compound; space group; case; theory; remark; result
GaIn₂As₂Sb; No. 156; -; LAK; -; average DOS within approximately ±0.4 eV of the Fermi level 0.048 states/eV per atom
AlInO3; P63/mmc; -; DFT (r2SCAN); -; "lattice constant a 3.253 Å; unit-cell parameter c 11.88 Å; density ρ 5.787 g/cm³; average nearest-neighbor distance 1.937 Å; min. internuclear distance 1.878 Å"
ZrTi₂CN₂(110); No. 107; 6.5 Å slab; PET-OMat-S (machine-learned potential); -; surface formation energy 1.22 J m-2
Hf₂SSeTe₂; No. 156; neutral hafnium vacancy (V_Hf) (3-fold site), relative to the pure elements, supercell of 24 atoms; vdW-DF; doubtful: it includes the strain energy of another functional's geometry; defect formation energy 4.26 eV
aluminum nitride; -; neutral nitrogen-on-aluminum antisite (N_Al) in a sheet, periodic cell with 32 atoms; HSE06+D3(BJ); doubtful: the k-mesh, or the interpolation on it, may be too coarse; VBM depth below vacuum 2.95 eV
CSi₇(010); No. 8; 5.4 Å slab; PET-OMat-S (machine-learned potential); -; surface formation energy 1.18 J m-2
Y₂CN₃Br; No. 65; oxygen replacing nitrogen (O_N) (next to 1 C), O doping level: 8.33%; DFT (PBE); -; "lattice constant a 9.307 Å; lattice constant b 13.32 Å; unit-cell parameter c 3.767 Å; mean dopant–nearest-neighbour distance 1.216 Å; volume change per atom 2.041 %"
In₃Ni₂(0001); No. 164; 10.6 Å slab; DFT-LDA; -; average DOS within approximately ±0.2 eV of the Fermi level 0.483 states/eV per atom